First-principles data

1. tetradymite (Bi2Te2S), p-type conduction: r2SCAN + SOC (remark: The undoped crystal's own electrons and holes change the coefficient by 10 μV/K or more up to 10¹⁸ per cm³ at 300 K, up to 10¹⁹ at 600 K and up to 10²⁰ at 900 K, and the second set's often at heavier doping and lower temperature too. Those values, of which some even have their sign reversed, hang on the gap, and on giving electrons and holes the same relaxation time. r2SCAN usually makes a gap too narrow. HSE06 gives these bands a gap of 0.18 eV) thermopower at 900 K for a doping level of 1e+18 cm⁻³ -24 μV/K, thermopower at 900 K for a doping level of 1e+19 cm⁻³ 46 μV/K
2. Ba5Ta2O9(O2) [C2/c], conduction electrons: HSE06 + SOC thermopower at 900 K for a doping level of 1e+18 cm⁻³ -701 μV/K, thermopower at 900 K for a doping level of 1e+19 cm⁻³ -503 μV/K, thermopower at 900 K for a doping level of 1e+20 cm⁻³ -306 μV/K, thermopower at 900 K for a doping level of 1e+21 cm⁻³ -124 μV/K
3. hexaindium heptasulfide [P21/m], p-type conduction: r2SCAN + SOC (remark: The undoped crystal's own electrons and holes change the coefficient by 10 μV/K or more up to 10¹⁸ per cm³ at 600 K and up to 10¹⁹ at 900 K, and the second set's often at heavier doping and lower temperature too. Those values, of which some even have their sign reversed, hang on the gap, and on giving electrons and holes the same relaxation time. r2SCAN usually makes a gap too narrow. HSE06 gives these bands a gap of 0.81 eV) thermopower at 900 K for a doping level of 1e+18 cm⁻³ -18 μV/K
4. silver dicyanamide [P3121], conduction electrons: r2SCAN + SOC thermopower at 900 K for a doping level of 1e+18 cm⁻³ -644 μV/K, thermopower at 900 K for a doping level of 1e+19 cm⁻³ -446 μV/K, thermopower at 900 K for a doping level of 1e+20 cm⁻³ -251 μV/K, thermopower at 900 K for a doping level of 1e+21 cm⁻³ -89 μV/K
5. Co2PdNb4Se12 [C2/m], p-type conduction: r2SCAN + SOC (remark: The undoped crystal's own electrons and holes change the coefficient by 10 μV/K or more up to 10²⁰ per cm³ at 300 K, up to 10²¹ at 600 K and up to 10²¹ at 900 K, and the second set's often at heavier doping and lower temperature too. Those values, of which some even have their sign reversed, hang on the overlap, and on giving electrons and holes the same relaxation time. r2SCAN can close a real gap) thermopower at 900 K for a doping level of 1e+18 cm⁻³ -9 μV/K, thermopower at 900 K for a doping level of 1e+19 cm⁻³ -9 μV/K
6. Mo2TeSe2S [P3m1], conduction electrons: r2SCAN + SOC (remark: The undoped crystal's own electrons and holes change the coefficient by 10 μV/K or more up to 10²⁰ per cm³ at 300 K, up to 10²⁰ at 600 K and up to 10²⁰ at 900 K, and the second set's often at heavier doping and lower temperature too. Those values, of which some even have their sign reversed, hang on the overlap, and on giving electrons and holes the same relaxation time. r2SCAN can close a real gap. HSE06 gives these bands no gap) thermopower at 900 K for a doping level of 1e+21 cm⁻³ -35 μV/K
7. YWC2 [Pnma], conduction electrons: r2SCAN + SOC (remark: The undoped crystal's own electrons and holes change the coefficient by 10 μV/K or more up to 10²¹ per cm³ at 300 K, up to 10²¹ at 600 K and up to 10²¹ at 900 K, and the second set's often at heavier doping and lower temperature too. Those values, of which some even have their sign reversed, hang on the overlap, and on giving electrons and holes the same relaxation time. r2SCAN can close a real gap. HSE06 gives these bands no gap) thermopower at 900 K for a doping level of 1e+18 cm⁻³ -4 μV/K, thermopower at 900 K for a doping level of 1e+19 cm⁻³ -4 μV/K, thermopower at 900 K for a doping level of 1e+20 cm⁻³ -3 μV/K, thermopower at 900 K for a doping level of 1e+21 cm⁻³ -4 μV/K
8. Ba5Hf4S13 [I4/mmm], p-type conduction: r2SCAN + SOC (remark: The undoped crystal's own electrons and holes change the coefficient by 10 μV/K or more up to 10¹⁹ per cm³ at 900 K, and the second set's often at heavier doping and lower temperature too. Those values hang on the gap, and on giving electrons and holes the same relaxation time. r2SCAN usually makes a gap too narrow. HSE06 gives these bands a gap of 1.37 eV) thermopower at 900 K for a doping level of 1e+18 cm⁻³ 3 μV/K